{"formula": "SrSnF6", "sg": "#166", "xc": "r2SCAN meta-GGA", "electron effective mass in the ab plane [m_e]": 0.64, "electron mass parallel to the c-axis [m_e]": 0.55}
{"formula": "TeSe2O6", "sg": "#146", "xc": "r2SCAN+rVV10", "electron effective mass in the ab plane [m_e]": 0.54, "electron mass parallel to the c-axis [m_e]": 1.2}
{"formula": "K2Na3OsO6", "sg": "#12", "xc": "r2SCAN meta-GGA", "effective mass of electrons at an angle of 18° to the crystallographic c axis [m_e]": 2.9, "electron mass in a direction 18° away from the perpendicular to the b–c plane [m_e]": 5.7}
{"formula": "Cu2S2O7", "sg": "C2/c", "xc": "r2SCAN meta-GGA", "electron mass parallel to the c-axis [m_e]": 0.60, "electron effective mass along the b axis [m_e]": 0.84, "effective electron mass along a* [m_e]": 0.90}
{"formula": "Ba4ZrOs3O12", "sg": "R-3m", "xc": "r2SCAN meta-GGA", "electron effective mass in the ab plane [m_e]": 3.9, "electron mass parallel to the c-axis [m_e]": 16}
{"formula": "CH2N5Rb", "sg": "#62", "xc": "r2SCAN+rVV10", "electron effective mass along a [m_e]": 6.0, "electron effective mass along the b axis [m_e]": 11, "electron mass parallel to the c-axis [m_e]": 17}
{"formula": "Y6AgSi2S14", "sg": "#1", "xc": "r2SCAN meta-GGA", "electron mass in a direction 2° away from the perpendicular to the b–c plane [m_e]": 7.3, "m_e* at 13° from b [m_e]": 13, "electron effective mass along a direction 14° from the reciprocal axis c* [m_e]": 40}
{"formula": "CsLiBaBr4", "sg": "#11", "xc": "r2SCAN+rVV10", "electron effective mass along the b axis [m_e]": 0.59, "effective mass of electrons at an angle of 11° to the crystallographic c axis [m_e]": 0.74, "electron mass in a direction 11° away from the perpendicular to the b–c plane [m_e]": 1.2}
{"formula": "KTlHfF6", "sg": "#163", "xc": "r2SCAN meta-GGA", "electron effective mass in the ab plane [m_e]": 1.5, "electron mass parallel to the c-axis [m_e]": 0.49}
{"formula": "RbCuSb2Se4·H2O", "sg": "#62", "xc": "r2SCAN meta-GGA", "electron effective mass along the b axis [m_e]": 0.13, "electron mass parallel to the c-axis [m_e]": 0.30, "electron effective mass along a [m_e]": 0.52}
{"formula": "C11H13NO", "sg": "#4", "xc": "r2SCAN+rVV10", "electron effective mass along the b axis [m_e]": 6.1, "electron mass 4° off the a-axis [m_e]": 8.3, "electron effective mass along a direction 4° from the reciprocal axis c* [m_e]": 38}
{"formula": "Rb3VTe2S2", "sg": "#42", "xc": "r2SCAN+rVV10", "electron effective mass along the b axis [m_e]": 0.83, "electron effective mass along a [m_e]": 1.8, "electron mass parallel to the c-axis [m_e]": 2.1}